Calculated properties

According to r²SCAN, BaCa4Cu2N4 (P4/ncc) has a Ba 5p orbital occupancy per atom of 6.0, a centre of gravity of the occupied Ba 5p states with respect to the top of the valence band of -13.20 eV, a Cu 3d orbital occupancy per atom of 9.5, a centre of gravity of the occupied Cu 3d states with respect to the top of the valence band of -2.73 eV, a N 2p orbital occupancy per atom of 4.8 and a centre of gravity of the occupied N 2p states with respect to the top of the valence band of -1.90 eV.
According to r²SCAN, AgCuSe$_3$Ti (P2$_1$/m) has a Se 4p orbital occupancy per atom of 4.7 and a centre of gravity of the occupied Se 4p states with respect to the top of the valence band of -3.52 eV.
At the r²SCAN level, CuPt$_4$Ti$_3$ (Pmma) shows a Ti 3d orbital occupancy per atom of 2.8, a Ti 3d-band center vs. E$_F$ (occupied states) of -2.45 eV, a Pt 5d orbital occupancy per atom of 8.9, a Pt 5d-band center vs. E$_F$ (occupied states) of -4.12 eV, a Cu 3d orbital occupancy per atom of 9.7 and a Cu 3d-band center vs. E$_F$ (occupied states) of -2.98 eV.
According to r2SCAN+rVV10, Tl3SiTe3 (P-1) has a Tl 6s orbital occupancy per atom of 1.9, a centre of gravity of the occupied Tl 6s states with respect to the top of the valence band of -4.97 eV, a Tl 6p orbital occupancy per atom of 1.1, a Si 3p orbital occupancy per atom of 2.6, a Te 5s orbital occupancy per atom of 1.7 and a centre of gravity of the occupied Te 5s states with respect to the top of the valence band of -10.67 eV.
According to r2SCAN+rVV10, AsHf$_2$Se$_2$ (R$\bar{3}$m) has a Hf 5d orbital occupancy per atom of 2.9, an As 4s orbital occupancy per atom of 1.5, an As 4s-band center vs. E$_F$ (occupied states) of -12.37 eV, an As 4p orbital occupancy per atom of 3.9, an As 4p-band center vs. E$_F$ (occupied states) of -4.44 eV and a Se 4p orbital occupancy per atom of 4.4.
At the r²SCAN level, CuNi$_8$Pd$_2$ (P$\bar{1}$) shows a Ni 3d orbital occupancy per atom of 8.8, a Ni 3d-band center vs. E$_F$ (occupied states) of -2.15 eV, a Pd 4d orbital occupancy per atom of 9.3, a Pd 4d-band center vs. E$_F$ (occupied states) of -3.62 eV, a Cu 3d orbital occupancy per atom of 9.7 and a Cu 3d-band center vs. E$_F$ (occupied states) of -2.89 eV.
At the r2SCAN+U level, CoF2 (P42/mnm) shows a Co 3d orbital occupancy per atom of 7.1, a centre of gravity of the occupied Co 3d states with respect to the top of the valence band of -2.16 eV, a F 2p orbital occupancy per atom of 5.7 and a centre of gravity of the occupied F 2p states with respect to the top of the valence band of -4.25 eV.
At the r²SCAN level, CSe$_2$Y$_3$ (Fddd) shows an Y 4d orbital occupancy per atom of 2.0, a C 2p orbital occupancy per atom of 3.4, a C 2p-band center vs. E$_F$ (occupied states) of -2.30 eV, a Se 4p orbital occupancy per atom of 4.6 and a Se 4p-band center vs. E$_F$ (occupied states) of -4.68 eV.